{"compound": "HfZrO4", "space_group": "Pc", "system": "La on Zr's site next to W on Hf's site, polar orthorhombic phase, Hf and Zr in alternate (001) planes, charge -3, spin 1, about C1 symmetry, nucleus: W with 6 O at 2.07 to 2.29 Å and 1 Zr at 2.85 Å, part of the defect and with the most spin", "method": "DD-PBE0 on HSE06 geometries", "net spin on the atom (in its Voronoi cell) [electrons]": 1.508}
{"compound": "zinc-blende GaAs", "space_group": "F-43m", "system": "O on As's site next to interstitial H, charge +1, spin 1/2, about Cs symmetry, nucleus: Ga with 4 As at 2.45 Å, 3.93 Å from the atom with the most spin, mean of 2 alike", "method": "PBEsol on HSE06 geometries", "remark": "this charge is never the stable one", "net spin on the atom (in its Voronoi cell) [electrons]": 0.021}
{"compound": "monoclinic HfO2", "system": "(N_i–Ti_Hf) defect complex, charge +2, spin 1/2, about C1 symmetry, nucleus: Ti with 7 O at 1.88 to 2.22 Å and 1 N at 2.59 Å, part of the defect, 2.59 Å from the atom with the most spin", "method": "DD-PBE0 on HSE06 geometries", "net spin on the atom (in its Voronoi cell) [electrons]": 0.004}
{"compound": "Si", "system": "(Na_i–Au_Si) defect complex, charge +1, spin 1/2, about Cs symmetry, nucleus: Si with 4 Si at 2.33 to 2.36 Å, 2.33 Å from the atom with the most spin, mean of 2 alike", "method": "r2SCAN on HSE06 geometries", "remark": "the ground state is unsure", "net spin on the atom (in its Voronoi cell) [electrons]": 0.031}
{"compound": "zinc-blende SiGe", "space_group": "F-43m", "system": "Hg on Si's site, an ordered alloy, charge +1, spin 3/2, about Td symmetry, nucleus: Hg with 4 Ge at 2.59 to 2.60 Å, part of the defect and with the most spin", "method": "hybrid DFT (HSE06)", "remark": "the ground state is unsure; probably depends on the cell's size; sensitive to the k-mesh", "net spin on the atom (in its Voronoi cell) [electrons]": 0.340, "net s spin on the atom (in its PAW sphere) [electrons]": -0.014, "net p spin on the atom (in its PAW sphere) [electrons]": 0.184, "net d spin on the atom (in its PAW sphere) [electrons]": 0.034}
{"compound": "monoclinic ZrO2", "space_group": "P21/c", "system": "N on O's site next to Ta on Zr's site, charge +1, spin 1/2, on the O site with 3 Zr at a mean 2.09 Å, about C1 symmetry, nucleus: Zr with 6 O at 2.06 to 2.25 Å and 1 N at 2.18 Å, 2.18 Å from the atom with the most spin", "method": "DD-PBE0 on HSE06 geometries", "remark": "this charge is never the stable one", "net spin on the atom (in its Voronoi cell) [electrons]": 0.002}
{"compound": "zinc-blende GaP", "space_group": "F-43m", "system": "Ta on Ga's site, charge 0, spin 1, about Td symmetry, nucleus: Ta with 4 P at 2.42 to 2.43 Å, part of the defect and with the most spin", "method": "PBEsol on HSE06 geometries", "net spin on the atom (in its Voronoi cell) [electrons]": 1.190}
{"compound": "alpha-quartz SiO2", "space_group": "P3221", "system": "Tc on Si's site, charge 0, spin 1/2, about C2 symmetry, nucleus: Si with 4 O at 1.60 to 1.62 Å, 3.16 Å from the atom with the most spin, mean of 2 alike", "method": "DD-PBE0 on HSE06 geometries", "remark": "the ground state is unsure", "net spin on the atom (in its Voronoi cell) [electrons]": 0.003}